Calculated properties

PET-OMat-S (machine-learned potential) gives a neutral Co interstitial in CoIrSi4 (P4/mmm) (24-atom cell, from the pure elements) an energy of formation of -0.61 eV.
r²SCAN gives neutral interstitial H in Ga<sub>2</sub>RaSiSe<sub>6</sub> (P1) (30-atom cell, μ<sub>i</sub> = μ<sub>i</sub>(pure element)) an energy of formation of 2.19 eV.